When the Zr2Rh–H-terminated diamond(111) interface is calculated with r2SCAN, the energy per unit interface area is 0.76 J m⁻².